HSE06 ΔSCF on r2SCAN geometries gives an In atom (with a share of the trapped electrons; neighbours O at 2.20, 2.22 and 2.22 Å; nearest metal In at 3.24 Å; 2.84 Å from the defect) at interstitial H (charge -1; as a hydroxyl; nearest metals Zn at 2.6 Å, In at 2.8 Å, In at 2.8 Å, Zn at 2.9 Å and Zn at 3.1 Å) in a-InGaZnO$_4$ at a low density of 4.75 g/cm³ (remark: not checked against measurements; a learned potential made the glass; it may ionize in a larger cell; metals trap two of the electrons, and in HSE06 such forms are almost never as stable as charge +1; without the cell's charged background, about 0.2 eV higher per unit of positive charge) an indium 3d core-level binding energy minus its mean value in the film without defects of -1.74 eV. PBE0-D3(BJ)/SMD//B3LYP-D4 predicts that the reaction of H$_2$O with SiHBr(SiH$_3$)$_2$ in water to give HBr and SiH(OH)(SiH$_3$)$_2$ (un-ionized molecules at 1 M in pure water, without explicit solvation) (remark: checked against only a few measurements) has a change in Gibbs energy on reaction at 25 °C of 26.2 kJ/mol. PW6B95-D3(BJ)//ωB97X-D3(BJ) predicts that the pre-reactive complex of the abstraction NbF$_5$ + SiH$_3$ → NbF$_4$ + SiH$_3$F in the gas phase (doublet spin state) (remark: not checked against measurements) has an enthalpy at 298 K with respect to the infinitely separated reactants of -21.9 kJ/mol. PBEsol on HSE06 geometries predicts that the C–C complex (CN–CSi) in beta-silicon nitride (charge 0, spin 1/2, on the N site with 3 Si at a mean 1.73 Å, about Cs symmetry, nucleus: N with 3 Si at 1.73 to 1.74 Å, 2.85 Å from the atom with the most spin, mean of 2 alike) has a ¹⁴N Fermi contact hyperfine constant of 4.83 MHz, a ¹⁴N dipolar HFCC A$_{dip}$ (A∥ = A$_{iso}$ + 2A_dip) of 3.45 MHz, a ¹⁴N nuclear quadrupole coupling constant of -1.74 MHz and a net spin within the atom's Voronoi cell of 0.065 electrons. r2SCAN + SOC predicts that orthorhombic NbZrP [Pnma, #62] (after r2SCAN structural relaxation, unit cell with b < a < c) has a ⟨v$_F$⟩ of 4.12 ×10⁵ m/s. DFT-r2SCAN predicts that wz-AlN:Mg,Ta with 8.33% Mg and 4.17% Ta as percentages of all cation sites (fully relaxed, one Al$_{42}$Mg$_4$Ta$_2$N$_{48}$ SQS, uniform switching through the layered hexagonal (P6_3/mmc) structure) (remark: not checked against measurements) has a ferroelectric switching barrier of 183.2 meV per formula unit, an energy offset of the reversed-polarization state from the starting state, without dopant migration of 3.5 meV per formula unit and a P$_{sp}$ (half the switching charge along c) of 129.9 μC/cm2. HSE06 on r2SCAN+rVV10 geometries gives a free-standing (011) film of 5 cation layers cut from polar orthorhombic (Pca21) ZrO2 (polar axis c, bare) (remark: not checked against measurements; it may have no barrier to the lower form; only metastable) an E$_{vac}$ at the face with positive polarisation charge referenced to E$_{vac}$ at the face with negative polarisation charge of -1.43 eV. CCSD(T)//ωB97X-D3(BJ) predicts that the gas-phase dissociative ionization e⁻ + EtSH → CH2CH2SH⁺ (rearranged) + H + 2 e⁻ (parent molecule: ethanethiol) (remark: not checked against measurements) has a thermochemical threshold at 0 K of 10.98 eV. r2SCAN+rVV10 on rescaled rev-vdW-DF2 geometries gives atomic C on the Ir(111) surface (1.7 C atoms/nm², most stable site) (remark: the same calculation in rev-vdW-DF2 missed its lab check on pure metals) an adsorption energy E$_{ads}$ of C referenced to CH$_4$(g) − 2 H$_2$(g) (negative when exothermic) of 1.60 eV. HSE06 on r2SCAN+rVV10 geometries gives the 180° domain wall parallel to (10$\bar{1}$0) in SiC (wurtzite, P6_3mc) (zigzag domain wall with the IDB* atomic structure) (remark: not checked against measurements) a domain wall energy per unit area of 483.8 mJ/m² and a domain-wall motion barrier per unit wall area of 1018.4 mJ/m². RPBE//rev-vdW-DF2 predicts that the reaction Ru(EtCp)(dmpd)* → Ru(EtCp)* + dmpd* on Ru(0001) (dmpd: 2,4-dimethylpentadienyl) (remark: this method puts whole depositions too far uphill; an adsorbed state has a lower form, perhaps behind a barrier) has a reaction energy relative to isolated adsorbed species, without coadsorbate interactions of -2.04 eV. r2SCAN+rVV10 predicts that one zirconium atom on free-standing monolayer 1H-MoS$_2$ with oxygen in place of one sulfur of the upper face (adsorption site on approach from below) has a net Bader charge of Zr of 1.37 e, a Hirshfeld moment on Zr of 1.68 μ_B, a net magnetic moment (spin) of 4 μ_B, a shortest Zr–S interatomic distance of 2.42 Å and a shortest Zr–Mo interatomic distance of 3.13 Å. transition-state theory on HSE06-D3(BJ)//r2SCAN+rVV10 predicts that the reaction Si-H* + HfCp2Me2 → Si-Me* + HfH(C5H5)2Me (HfCp2Me2 = bis(cyclopentadienyl)dimethylhafnium) on H-capped silicon (100)-(2×1) surface, one H on each atom of the dimers (1.18 nm² surface unit cell, gas-phase pressure of 10 Pa) (remark: r2SCAN+rVV10 missed its lab check on sticking probabilities; with estimated vibrations) has a log10 of the net rate per site in s⁻¹ at 150 °C, ignoring competing reactions of -8.0, a log10 of the net rate per site in s⁻¹ at 250 °C, ignoring competing reactions of -7.0, a log10 of the net rate per site in s⁻¹ at 350 °C, ignoring competing reactions of -6.3 and a log10 of the net rate per site in s⁻¹ at 450 °C, ignoring competing reactions of -5.8. PBEsol + Boltzmann transport with electron-phonon scattering gives L12 LaSn3 [Pm-3m] (remark: the same calculation in r2SCAN missed its lab check on Hall coefficients for a constant mean free path; may not be converged) a normal Hall coefficient at 295 K (low field, negative for n-type conduction) of -0.039 ×10⁻¹⁰ m³/C. BEEF-vdW on rescaled rev-vdW-DF2 geometries predicts that Pt in place of one Cu atom 4.1 Å below the Cu(111) surface (remark: the same calculation in rev-vdW-DF2 missed its lab check on pure metals) has a substitutional energy of Pt at the Cu site (μ_Pt and μ_Cu from the pure solids) of -0.60 eV. rev-vdW-DF2//r2SCAN+rVV10 gives the reaction Pb (adatom) + Si (top layer) → Pb (top layer) + Si (adatom) (incorporation of an adatom) on bare silicon (001) wafer surface, 2×1 reconstructed (slab model with a 2.36 nm² lateral cell) (remark: not checked against measurements) an E$_{inc}$ (negative = favorable) of 0.31 eV. DFT-r2SCAN predicts that an extra Al atom in amorphous TaC (relaxed from the largest voids, mean over sites) (remark: a learned potential made the glass) has an electrons lost by Al at its resting site (Bader analysis) of 1.87 e, a V$_{Bader}$(Al) at the energy minimum of 6.7 Å^3, a magnetic moment of Al at rest of 0.0 μ_B and a nearest-neighbour distance from Al at its equilibrium position of 2.02 Å. rev-vdW-DF2//r2SCAN+rVV10 gives HNEt2 adsorbed on α-cristobalite SiO2(101) with 4.9 single silanols per nm² (coverage 0.61 per nm², reacted: C4H12N (with H from the surface, unbound)) (remark: the same calculation in r2SCAN+rVV10 missed its lab check; other products may be lower) an adsorption energy of the reacted state relative to the gas-phase molecule (negative if exothermic) of -1.04 eV. RPBE//rev-vdW-DF2 predicts that the reaction Cu(P(CH3)3)* → Cu* + P(CH3)3* on Al-terminated θ-CuAl2(001) (remark: this method puts whole depositions too far uphill; the surface itself rearranges) has a reaction energy relative to isolated adsorbed species, without coadsorbate interactions of 0.70 eV. r2SCAN+rVV10 predicts that the reaction Al-O + H2S → Al-SH + H-O of one molecule with one Al-O bond in Al$_2$O$_3$ glass (at one 1.88 Å bond picked for a low transition state and for a low product, with the attacked Al bonded to 5 O, and the leaving O to 3 Al at angles of 94° and 131° to the bond, in the product) (remark: a learned potential made the glass; other bonds change too; the attacked bond doesn't fully break) has a Bader charge on the attacked Al atom of 2.50 e, a q$_{Bader}$(leaving O) of -1.54 e, a QTAIM charge of the molecule's S atom of -0.96 e and a partial charge (Bader) on the transferred H of 0.64 e. PBEsol on rescaled r2SCAN geometries gives the bound vacancy–fluorine pair in cubic Rh (rhodium) [Fm$\bar{3}$m, #225] (F coordinated by 9 Rh) (remark: not checked against measurements) a vacancy trapping energy of interstitial fluorine neglecting zero-point energy (positive when trapping is favorable) of 3.64 eV and a F–vacancy binding energy (relative to interstitial F, positive for attraction, with r2SCAN ZPE correction) of 3.70 eV. DLPNO-CCSD(T)/CBS//B3LYP-D4 plus ωB97M-V/SMD solvation predicts that the wet-etch reaction in which HF in water breaks the Si-Si bond of silicon modeled as a Si(SiH$_3$)F$_2$-SiH$_3$ cluster (plus 3 explicit H2O, etchant conc. 1 M, proceeding associatively) (remark: this method missed its lab check) has an activation free energy at 25 °C (largest rise from the reactants or any earlier minimum) of 84.6 kJ/mol and a log10 of the Eyring rate constant per bond (s⁻¹) at 25 °C and 1 M etchant of -2.0. r2SCAN+rVV10//rev-vdW-DF2 predicts that MoI$_4$_ads → MoI$_3$_ads + I_ads on silicon-terminated tetragonal MoSi$_2$(112) (remark: this method puts whole depositions too far uphill) has a reaction energy relative to isolated adsorbed species, without coadsorbate interactions of -1.95 eV. r2SCAN+rVV10 gives antipolar orthorhombic Pbca Hf$_{0.5}$Zr$_{0.5}$O$_2$ with a titanium cation fraction of 6.25% (in-plane cell vectors of the polar phase's (001) plane scaled by +2% biaxial strain, own orientation of lowest energy, one special quasi-random Hf$_{15}$Zr$_{15}$Ti$_2$O$_{64}$ cell) (remark: not checked against measurements) a total energy relative to the ferroelectric orthorhombic (Pca2_1) film of -13.7 meV per formula unit.